Computed values

- Si(100)-(2×1)-H with singly H-terminated dimer atoms, reaction Si-H* + MgCp2 → Si-Mg(C5H5)* + CpH (ligand exchange on a hydrogen-ended surface), 1.18 nm² cell: rev-vdW-DF2//r2SCAN+rVV10 (remark: not checked against measurements) activation barrier (from the adsorbed state) 1.24 eV, transition-state energy (relative to the separated reactants) 0.77 eV, reverse barrier (from the adsorbed products) 0.59 eV, overall barrier (largest rise from any state to a later one, desorption included) 1.24 eV
- SiOCH model surface of methylated a-SiO2 (2.8 Si-CH3/nm², 1.4 OH/nm²), reaction Mo(MeCp)(CO)2(NO) → Mo(MeCp)(CO)(NO)* + CO (Mo(MeCp)(CO)2(NO) = dicarbonyl(methylcyclopentadienyl)(nitrosyl)molybdenum), 1.45 nm² cell: optB88-vdW//r2SCAN+rVV10 (remark: r2SCAN+rVV10 missed its lab check on barriers; from a constrained structure, not a true saddle; one patch of a glass that a learned potential made; the slab may have a lower form) activation barrier (from the adsorbed state) 1.79 eV, transition-state energy (relative to the separated reactants) 0.75 eV